Simulation summary

Ni6SbTe2 (space group I-4m2) by r2SCAN+rVV10 → shear elastic modulus 30 GPa, Young's modulus of elasticity 83 GPa
K2PtO2 (space group Immm) by HSE06+D3 → enthalpy of formation -1.16 eV/atom
orthorhombic La2CoO4 (space group Cmce), (110) surface by DFT (r2SCAN) → surface formation energy 1.01 J/m^2
Li8TiS6 (space group P63cm) by hybrid DFT (HSE06) → theoretical E_gap 3.48 eV
Fe3Al2Si4 (space group Cmcm), (113) surface, no spin by DFT (r2SCAN) → surface formation energy 1.92 J/m^2
LiAu3Sn4 (space group P63mc) by r2SCAN, intrinsic part, bands filled at 300 K → spin Hall conductivity (r2SCAN) 381 ħ/e S/cm
Na3HfNbSi3O12 (space group Cc) by DD-r2SCANH with spin-orbit coupling → theoretical E_gap 6.47 eV
antiperovskite La3PbC by r2SCAN+rVV10 → enthalpy of formation -0.58 eV/atom
Mg3UN4 (space group I4/mmm), (100) surface by DFT (r2SCAN) → surface formation energy 1.05 J/m^2
ThNbC2 (space group Pnma) by anisotropic Eliashberg theory in r2SCAN → superconducting transition temperature from anisotropic Eliashberg theory with the r2SCAN functional 1.0 K
Y3U2Ru4 (space group C2/m), (20-1) surface by DFT (r2SCAN) → work function φ 2.87 eV
Ti2GaC MAX phase by DFT (r2SCAN) → enthalpy of formation -0.85 eV/atom
Ca2V2O7 (space group P-1) by r2SCAN, of the electrons alone, at long wavelengths → Δn 0.192, optical refractive index 1.943
MgIn2Te4 (space group I-4) by hybrid DFT (HSE06) → theoretical min. direct gap 2.03 eV
HoMoN2 (space group Pnma) by DFT (r2SCAN) → κ-weighted median phonon MFP (r2SCAN, BTE, 300 K) 75.4 nm, r2SCAN BTE 4ph share of heat-carrying phonon scattering at T = 300 K 2.6 %
Bi2O2Se (space group I4/mmm), (112) surface by r2SCAN+rVV10 → surface formation energy 0.70 J/m^2
CuMgInTe3 (space group Cm) by r2SCAN+rVV10 → ρ 5.22 g/cm^3, ΔE vs. competing phases 27 meV atom⁻¹, cohesive energy 3.22 eV/atom
CrO(PO4) (space group P4/n), (001) surface by r2SCAN+rVV10 → surface formation energy 0.23 J/m^2
Sr2Rh2Cu15 (space group R-3m) by DFT (r2SCAN) → width of the spectral range with hyperbolic behavior 0.00 eV, CIE 1976 a,b chroma 4, lightness in CIE L*a*b* colour space 83, redness (a*) -2, b* 3, lowest of the three principal plasma energies 3.12 eV
Ti4Re3Ni (space group P4/mmm) by DFT (r2SCAN) → shear elastic modulus 78 GPa, Young's modulus of elasticity 209 GPa
TaPt3 (space group Pmmn) by DFT (r2SCAN) → shear elastic modulus 97 GPa, Young's modulus of elasticity 260 GPa
orthorhombic BaNb2O6 (space group C2221) by r2SCANh → magnetic moment per atom 0.00 μ_B/atom
Cu2ZnSiSe2S2 (space group C2), (11-1) surface by r2SCAN+rVV10 → surface formation energy 0.61 J/m^2
Cu3Mg2SbO6 (space group R-3c) by HSE06 with spin-orbit coupling → electron density-of-states effective mass on the n side 0.63 m_e, theoretical minimum direct gap minus fundamental gap 0.00 eV